First-principles data

- orthorhombic Ca₅PtAg₂ intermetallic (No. 55): r2SCAN permittivity at 633 nm (ε1) -9.9, permittivity at 633 nm (ε2) 8.4
- cubic Pd₆In₂H (palladium indium hydride) (No. 225): r2SCAN nearest neighbours (Pd–H) 2.02 Å, nearest neighbours (Pd–In) 2.84 Å
- tetragonal TlTe (thallium telluride) (No. 140): r2SCAN+rVV10 permittivity at 633 nm (ε1) 6.9, permittivity at 633 nm (ε2) 21
- tetragonal ZrTaGa intermetallic (No. 129): r2SCAN permittivity at 633 nm (ε1) -0.80, permittivity at 633 nm (ε2) 16
- rhombohedral Rb₂Np₃ZrO₁₂ (rubidium neptunium zirconium oxide) (No. 166): HSE06 theoretical band gap 3.48 eV
- SrAu2In6 (P4/mmm): r2SCAN states at Fermi level with spin-orbit coupling 0.40 per eV per atom
- Mn7Sb(PO4)12 (P1): HSE06 theoretical band gap 0.29 eV
- tetragonal YMgPt₂ intermetallic (No. 123): r2SCAN states at Fermi level with spin-orbit coupling 0.42 per eV per atom, cohesive energy with spin-orbit coupling 5.01 eV/atom